r2SCAN predicts that Co9 Fe2 In1 N3 (space group P3̄m1) has a N(E) within ~0.4 eV of EF of 0.550 states/eV per atom, a spin polarisation of the electronic states near the Fermi level of -71.12 %, a highest spin moment of any atom of 3.289 μB and an alloy formation enthalpy from the Pm3̄m parent compounds FeCo₃N and InCo₃N of 2.869 meV atom⁻¹. PBEsol predicts that Cr4ZnGaS8 (space group I-4m2) has a N(E) within ~0.4 eV of EF of 0.278 states/eV per atom, a spin polarisation of the electronic states near the Fermi level of -46.24 % and a highest spin moment of any atom of 2.570 μB.